First-principles data

DFT-PBE run on BaCaTi2O6 (P4mm, #99) finished: theoretical smallest direct gap = 2.054 eV
DFT-PBE run on Zn7Se2Te5 (R3m), -0.8% biaxial strain in the (0001) plane finished: theoretical smallest direct gap = 0.522 eV